Simulation summary

According to PBEsol, a neutral W vacancy in W2Ge3 (I4/mmm) (supercell size: 25 atoms) has a mean radial shift ⟨Δr⟩ of the defect's first neighbours (negative if inward) of -0.008 Å and a maximum host-atom displacement of 0.119 Å.

According to PBEsol, the (11-20) surface of ScCu2N2Cl (P-6m2) (6.3 Å film) has a D(E) averaged from about 0.2 eV below to about 0.2 eV above E_F of 0.745 states/eV per atom.